Calculated properties

Calculations on polar orthorhombic (Pca21) Hf0.5Zr0.5O2 with Ti on 6.25% of the cation sites ((111) film at -2% biaxial strain, one quasi-random Hf15Zr15Ti2O64 cell, uniform polarization reversal with the polar and spacer layers swapping roles) with HSE06 on r²SCAN+rVV10 geometries yield a calculated Eg (at the transition state) of 4.75 eV. Calculations on bulk monoclinic (P21/c) Hf0.5Zr0.5O2 (ordered alloy, clamped to the polar phase's lattice in its (001) plane, twofold axis a along the polar phase's long axis) with HSE06 on r²SCAN+rVV10 geometries (remark: not checked against measurements) yield a calculated Eg of 5.48 eV. With HSE06 on r²SCAN+rVV10 geometries, we obtain for ZrO₂ (polar orthorhombic Pca2₁) doped with Ca on 3.12% of the cation sublattice and charge-balanced by vacancies on 1.56% of O sites (biaxially strained (-3%) (001) film, single Zr₃₁CaO₆₃ SQS, coherent polarization reversal by exchange of the polar and nonpolar spacer layers) a calculated Eg (at the transition state) of 5.20 eV. Calculations on wurtzite AlN with B on 8.33% of the cation sites, with the dopants confined to every second basal plane (stress-free, Al44B4N48 cell) with PBEsol (remark: the same calculation in HSE06 missed its lab check) yield a calculated Eg (counting any defect levels) of 4.17 eV.